Formula & System & Functional & Remark & ΔE$_{vac}$ relative to the adsorbate-free surface [eV] \\
\hline
SiO$_{2}$(101) (α-cristobalite, OSiMe3: 2.4 nm⁻², OH: 2.4 nm⁻²) & reacted NH (turned into CH4N (with CH3 from the slab, on Si)), 0.61 nm⁻² coverage & r2SCAN on r2SCAN+rVV10 geometries & one of several forms of this termination; other products may be lower & -0.17 \\